When Ti2VPt (P4/mmm) is calculated with LDA, the average DOS within approximately ±0.2 eV of the Fermi level is 0.807 states/eV per atom and the ⟨vF⟩ is 3.601 10⁵ m/s.
When trigonal TaTiMoS6 (P3m1, trigonal) is calculated with GGA-PBEsol (remark: doubtful: it includes the strain energy of another functional's geometry), the formation enthalpy is -1.17 eV per atom.